{"compound": "LiMnAs", "space_group": "No. 93", "method": "DFT (r2SCAN)", "formation energy [eV per atom]": -0.7}
{"compound": "LaCu3Te3", "space_group": "R-3", "method": "DFT (r2SCAN)", "atomic volume [Å³/atom]": 25}
{"compound": "CaCu2O4", "space_group": "Cmmm", "method": "DFT (r2SCAN)", "magnetic moment per atom [μB per atom]": 0.0}
{"compound": "Ti6Si2B", "space_group": "No. 189", "method": "DFT-PBE", "magnetic moment per atom [μB per atom]": 0.0}
{"compound": "C15 TiCo2", "method": "DFT-PBE", "magnetic moment per atom [μB per atom]": 0.3}
{"compound": "La2Pt2Sb", "space_group": "No. 127", "method": "DFT-PBE", "magnetic moment per atom [μB per atom]": 0.0}
{"compound": "CsInSn2Br6", "space_group": "Pmn21", "method": "r2SCAN+rVV10", "magnetic moment per atom [μB per atom]": 0.0}
{"compound": "HgCrO4", "space_group": "P21/c", "method": "r2SCAN+rVV10", "compression modulus [GPa]": 36}
{"compound": "Fe4AsSe7", "space_group": "R3", "method": "DFT (r2SCAN)", "formation energy [eV per atom]": -0.2}
{"compound": "LiRuBrF5", "space_group": "No. 85", "method": "r2SCAN+rVV10", "atomic volume [Å³/atom]": 16}
{"compound": "zavaritskite (bismuth oxide fluoride)", "space_group": "No. 129", "method": "DFT (r2SCAN)", "formation energy [eV per atom]": -1.9}
{"compound": "TmIr2B2", "space_group": "Fddd", "method": "DFT-PBE", "atomic volume [Å³/atom]": 15}